VPt2NiSi2 [Pmc21] / PBE / energy of formation: -0.56 eV per atom